Simulation summary

compound; space group; method; remark; result
ThCr2Si2-type YIr₂Si₂; -; DFT (r2SCAN); not checked against measurements; "open Fermi surface sheets as a percentage of total Fermi surface area 71 %; fraction of the total Fermi surface area in closed hole pockets 29 %"
Ta₂N (tantalum nitride); P-3m1; DFT (r2SCAN); not checked against measurements; "open Fermi surface sheets as a percentage of total Fermi surface area 89 %; closed electron pocket share of the Fermi surface area 11 %"
TaB (tantalum boride); Cmcm; DFT (r2SCAN); not checked against measurements; open Fermi surface sheets as a percentage of total Fermi surface area 100 %
CaCu5-type LaCu₅; -; DFT (r2SCAN); not checked against measurements; "open Fermi surface sheets as a percentage of total Fermi surface area 77 %; closed electron pocket share of the Fermi surface area 20 %; fraction of the total Fermi surface area in closed hole pockets 4 %"
C49 ZrSi₂; -; DFT (r2SCAN); not checked against measurements; "open Fermi surface sheets as a percentage of total Fermi surface area 85 %; closed electron pocket share of the Fermi surface area 15 %"
Ti2AlC MAX phase; P63/mmc; DFT (r2SCAN); not checked against measurements; "open Fermi surface sheets as a percentage of total Fermi surface area 86 %; closed electron pocket share of the Fermi surface area 14 %"
Ti₃AlC₂ (titanium aluminum carbide); P6₃/mmc; DFT (r2SCAN); not checked against measurements; "open Fermi surface sheets as a percentage of total Fermi surface area 98 %; closed electron pocket share of the Fermi surface area 2 %"
Ta₃AlC₂ MAX phase; -; DFT (r2SCAN); not checked against measurements; "fraction of the total Fermi surface area in closed hole pockets 47 %; closed electron pocket share of the Fermi surface area 52 %"
C15 CuBe₂; -; DFT (r2SCAN); not checked against measurements; "fraction of the total Fermi surface area in closed hole pockets 50 %; closed electron pocket share of the Fermi surface area 51 %"
ZrNiAl-type HfRuP; -; DFT (r2SCAN); "not checked against measurements; the lattice has imaginary phonons at 295 K in one or more functionals"; "open Fermi surface sheets as a percentage of total Fermi surface area 57 %; fraction of the total Fermi surface area in closed hole pockets 38 %; closed electron pocket share of the Fermi surface area 4 %"
CaAg₂Ge₂ (calcium silver germanide); I4/mmm; DFT (r2SCAN); not checked against measurements; "open Fermi surface sheets as a percentage of total Fermi surface area 99 %; fraction of the total Fermi surface area in closed hole pockets 1 %"
LiPt₇ intermetallic; Fm-3m; DFT (r2SCAN); not checked against measurements; "open Fermi surface sheets as a percentage of total Fermi surface area 93 %; fraction of the total Fermi surface area in closed hole pockets 7 %"